Computed values

β-phase Si3N4 (0001) surface with areal densities of 6.0 NH2/nm² and 6.0 NH/nm², band of the wag of NH2 bonded to Ru and Si (mixed with the twist of NH2 bonded to Ru and Si; one mode per cell) at the reacting site after the step Ru(chd)(CO)3 → Ru(chd)(CO)2* + CO (chd = 1,3-cyclohexadiene), 1.5 nm² cell / r2SCAN+rVV10 (remark: the product may have lower forms) / fraction of the band's vibrational character from the assigned motion: 71 %
SiO2(101) (α-cristobalite, 4.9 single silanols/nm²), band of the bend of OH bonded to Si (mixed with the Si-O stretch of OH bonded to Si; motion of the slab's own bonds; 2 modes per cell) at the reacting site before the step O-H* + SiMe3(OMe) → O-SiMe2(OMe)* + CH4, 1.6 nm² cell / r2SCAN+rVV10 / fraction of the band's vibrational character from the assigned motion: 59 %